| Formula | Symmetry | Functional | Result |
|---|---|---|---|
| half-Heusler HfIrAs | - | r²SCAN | interband ε2 (3 eV) 16; interband ε2 (5 eV) 13 |
| ZnSiAs₂ | R3m | r²SCAN | absorption of a small sphere in water (400 to 700 nm) 4.5 μm²/μm³; absorption of a small sphere in water (700 to 1350 nm) 2.7 μm²/μm³ |